| Compound | Space group | System | Theory | Result |
|---|---|---|---|---|
| CrPO4 | P-1 | - | HSE | calculated smallest direct gap 3.64 eV |
| Na2AgNpSe4 | P2/m | 237Np Mössbauer spectrum | r²SCAN | isomer shift at Np nuclei (NpAl2 standard) -1 mm/s |